Calculated properties

Within AM05, Al2B2N3P in Pmm2, orthorhombic is found to have a computed minimum direct band gap of 1.124 eV.